DFT results

Q: What does TASK on r2SCAN+rVV10 geometries give for 2H-WSe$_{2}$ (space group P63/mmc) with Ge replacing 2.08% of the Se atoms (6.7×10²⁰ cm⁻³) (bulk layered compound, periodic impurities in the neutral charge state, lattice vectors from r2SCAN+rVV10 before doping, SOC off) (remark: not checked against measurements; one dopant per cell can't show mixed charge states)?
A: The number of free carriers per dopant atom in the host bands is 0.00.

Task: estimate the TASK on r2SCAN geometries result for InAs:P (F-43m, N_P = 2.8×10²⁰ cm⁻³, 1.56% of As sites) (neutral dopants in a periodic supercell, lattice constants fixed at the undoped r2SCAN+rVV10 values, without SOC) (remark: not checked against measurements).
Answer: number of free carriers per dopant atom in the host bands 0.00